[GAM] ordered Ta0.5Nb0.5W1.75Mo0.25 (P3m1, No. 156), Zr on the Nb site (Zr_Nb) (14-fold site), 1 in 6: DOS within ~0.4 eV of E_F = 0.573 states/eV per atom
[PBEsol] Ge7C (Pmm2, No. 25): DOS within ~0.4 eV of E_F = 0.093 states/eV per atom